Calculated properties

With DFT (r2SCAN), we obtain for TiPdCu2 (space group Pmmn, orthorhombic) a modulus of rigidity (G) of 54 GPa and a Young's modulus of 146 GPa.

With hybrid DFT (HSE06), we obtain for Ag2Al2Se3S (space group C2, monoclinic) a computed smallest direct band-gap energy Eg,dir of 2.58 eV.